DFT-HSE06 run on MnCa2GeO6 [P2_1/c, No. 14] finished: calculated VBM–CBM gap = 2.6 eV
r²SCAN+rVV10 run on Ga3Cu3Te4Se2 [C2, No. 5] finished: shortest Cu–Se distance = 2.40 Å, shortest Ga–Se distance = 2.46 Å, shortest Cu–Te distance = 2.54 Å
DFT-r2SCAN run on AlZnIr2Fe2Hf2 [P-4m2, No. 115] finished: maximum integrated spin magnetization within an atomic sphere = 2.34 μ_B, energy change from the most favourable altermagnetic order to the most favourable competing order = -14 meV per magnetic atom
r²SCAN+rVV10 run on C16H15NO2 [P1, No. 1] finished: C 2p orbital occupancy per atom = 2.8, barycentre of the filled part of the C 2p band referenced to the valence band edge Ev = -4.45 eV, H 1s orbital occupancy per atom = 0.7, barycentre of the filled part of the H 1s band referenced to the valence band edge Ev = -5.33 eV, O 2p orbital occupancy per atom = 4.6, barycentre of the filled part of the O 2p band referenced to the valence band edge Ev = -3.32 eV